First-principles data

formula  case  method  remark  result
MgZnO2 (Pmc21) with 12.5% of the Mg sites occupied by In (2.6×10²¹ cm⁻³)  ordered alloy phase, periodic dopants in the neutral charge state, undoped r2SCAN lattice vectors, spin-orbit effects omitted  HSE06 on r2SCAN geometries  this method missed its lab check; the Fermi level is uncertain  E_F − E_VBM 4.658 eV; upward shift of the absorption onset energy 0.842 eV
GaSb (F-43m) with Te on 6.25% of the Sb sites (1.1×10²¹ cm⁻³)  periodic array of neutral dopants, at the undoped r2SCAN+rVV10 lattice, no spin-orbit coupling  TASK on r2SCAN geometries  the same calculation in HSE06 missed its lab check; the sampled k-points may miss some valleys  E_F − E_VBM 1.578 eV; upward shift of the absorption onset energy 0.764 eV; conduction-electron optical mass m_opt 0.208 m₀; unscreened plasma energy ħω_p 2.70 eV
F-43m ZnSe containing 3.4×10²⁰ cm⁻³ of I_Se defects (1.56% of Se sites)  neutral dopants arranged periodically, fixed undoped r2SCAN cell, without spin-orbit interaction  r²SCAN  the same calculation in HSE06 missed its lab check  E_F − E_VBM 2.727 eV; upward shift of the absorption onset energy 0.953 eV; conduction-electron optical mass m_opt 0.302 m₀; unscreened plasma energy ħω_p 1.25 eV
InGaZnO4 (R3m) with B on 11.1% of the Zn sites (1.4×10²¹ cm⁻³)  crystal with Ga and Zn in separate layers, periodic array of neutral dopants, at the undoped r2SCAN lattice, site symmetry m, no spin-orbit coupling  HSE06 on r2SCAN geometries  this method missed its lab check; another form is close in energy, and other methods may prefer it  E_F − E_VBM 4.187 eV; upward shift of the absorption onset energy 1.205 eV; conduction-electron optical mass m_opt 0.453 m₀; unscreened plasma energy ħω_p 2.04 eV